[r2SCANh] AgAuIn2O4 in P2/m: energy of mixing from AgInO2 and AuInO2 in the R-3m structure = -15.13 meV/atom